Computed values

We ran PBE+D3(BJ) on an atomically thin sheet of H2Al2SO3 (remark: doubtful) and found that its valence band maximum below the vacuum level is 2.86 eV.
When the (010) surface of HfSnO4 (space group Cmmm) (13.6 Å film) is calculated with LAK, the valence band maximum below the vacuum level is 7.72 eV.